Crystal; Symmetry; System; Theory; Remark; Result
NbPt2; Fd-3m; -; HSE12; -; calculated band gap 0.00 eV
AlGaMg3S6; No. 160; -; PBEsol; -; volume 20.7 Å³ per atom
Zr2Fe2Al; Immm; +1.5% uniaxial strain along [100]; HSE12; -; lowest optical phonon at the zone centre (negative if imaginary) 149.3 cm⁻¹
ordered Hg0.25Zn0.75Se0.25Te0.75; No. 160; at 2 GPa; PBEsol; without LO-TO splitting; highest zone-center phonon frequency 226 cm⁻¹
Be2CdSSe2; Cmc21; -; PBEsol; -; calculated smallest direct gap 2.569 eV
AsBi2Ga3; No. 36; -; r2SCAN; without LO-TO splitting; highest zone-center phonon frequency 243 cm⁻¹
Cu2InSb2Sn; No. 160; -; PBEsol; without LO-TO splitting; highest zone-center phonon frequency 163 cm⁻¹
Cs2F5Ni; No. 123; -1.2% uniaxial strain along [001]; HSE06; -; "highest zone-centre vibration of the computed cell 582.7 cm⁻¹; largest spin moment on one atom 0.878 μB; energy relative to the unstrained cell 0.565 meV/atom; uniaxial stress, positive in tension -0.713 GPa"